[DFT (r2SCAN)] NaInO2 (R-3m, #166), (10-17) face: γ_surf = 0.9 J m-2